Computed values

Heusler MgNi₂In was studied in r²SCAN, where its compression modulus equals 122 GPa.
Within r²SCAN, LaFeGa₆ (P4/mmm, #123) is found to have a compression modulus of 84 GPa.